Calculated properties

[GGA-PBEsol] LiLa2CuO2S2 (P-4m2): bulk modulus B = 84 GPa
[HSE] Co2Al3Ni3 (Pm), on the lattice of Co2Pd3Ni3: calculated band gap E_g = 0.00 eV
[v2-sregTM] Fe2CoMn3 (P2/m), at 12 GPa: DOS near E_F (about ±0.4 eV) = 1.069 states/eV per atom, largest atomic spin magnetic moment = 1.361 Bohr magnetons
[r²SCAN] CsTlCd2Sb2 (P-3m1) (remark: doubtful: it relaxed to a cell whose proportions differ from the given one's by over 8%; without LO-TO splitting): maximum zone-center phonon frequency (no LO-TO splitting) = 158 1/cm
[HSE] TlAt (Fm-3m): calculated band gap E_g = 2.29 eV
[optPBE-vdW] NbWCo10 (P312), at 3 GPa: DOS near E_F (about ±0.4 eV) = 1.361 states/eV per atom, electron spin polarization in an energy window around E_F = -31.65 %, largest atomic spin magnetic moment = 1.087 Bohr magnetons
[SevenNet-l3i5 (machine-learned potential)] Cu2AgSn6 (C2/m): heat of formation = 0.06 eV/atom
[HSE06+D3(BJ)] InTe2 (P-3m1): calculated band gap E_g = 0.00 eV
[GGA-PBEsol] ordered Sr0.5Ca0.5S2 (P4/nbm): transverse sound velocity v_t of the polycrystalline aggregate = 3.252 km s⁻¹, θ_D^el = 385.8 K
[PBEsol+DMFT] HfMgTi2Sb2 (I4mm), on the lattice of HfMgTi2Bi2: max. long-lived d moment (PM state) = 0.353 Bohr magnetons, highest instantaneous on-site magnetic moment of the d electrons = 1.713 Bohr magnetons, quasiparticle mass enhancement = 1.274
[HSE] Ru2TaVO8 (Imm2), +1.2% biaxial strain in the (010) plane: DOS near E_F (about ±0.4 eV) = 0.271 states/eV per atom
[SevenNet-l3i5 (machine-learned potential)] CuAlSSe (I212121), under biaxial strain of +3% in the (010) plane: V/N = 20.8 Å³/atom